Task: estimate the HSE06 result for Ba₂Br₂Se (space group No. 166).
Answer: calculated smallest valence-to-conduction band separation at the same k-point 4.26 eV, calculated energy gap including spin-orbit interaction 3.93 eV and calculated lowest direct bandgap including spin-orbit interaction 4.15 eV

Q: What does r2SCAN give for Ca2AuP (space group Amm2)?
A: The ε″ (interband, 0.5 eV) is 12, the ε″ (interband, 0.75 eV) is 10, the ε″ (interband, 1 eV) is 7.7, the ε″ (interband, 1.25 eV) is 4.7, the ε″ (interband, 1.5 eV) is 3.9 and the ε″ (interband, 2 eV) is 8.4.

Q: What does r2SCAN+rVV10 give for BaRbSe₄U (space group No. 107)?
A: The magnetic moment per atom is 0.00 Bohr magnetons per atom.

Q: What does r2SCAN give for BiO₆RuSc (space group No. 163)?
A: The principal EFG component Vzz at the Bi site is -4.28 ×10²¹ V/m², the asymmetry parameter of the electric field gradient at Bi is 0.00, the magnitude of e²qQ/h at the Bi site is 43.7 MHz, the highest zero-field quadrupole resonance frequency of the Bi nuclei is 7.29 MHz, the principal EFG component Vzz at the Sc site is 1.58 ×10²¹ V/m² and the asymmetry parameter of the electric field gradient at Sc is 0.00.

Q: What does r2SCAN give for Cu₂Ge₂Ni₃ (space group No. 166)?
A: The ε′(633 nm) is -0.15 and the imaginary dielectric function ε2(633 nm) is 14.

Task: estimate the r2SCAN result for Al₄CuPt₃Th₂ (space group No. 115).
Answer: magnetisation μ0M 0.019 T and P(EF) -5 %

Q: What does r2SCAN give for LiMo₃O₁₀Rb (space group No. 62)?
A: The conduction-band effective mass is 2.50 m_e.

Task: estimate the r2SCAN result for Co₂CuSc₄Zn (space group No. 166).
Answer: mean Bader basin volume V_Bader of Sc 11.4 Å^3, mean Bader basin volume V_Bader of Co 22.4 Å^3, mean Bader basin volume V_Bader of Cu 21.5 Å^3 and mean Bader basin volume V_Bader of Zn 21.7 Å^3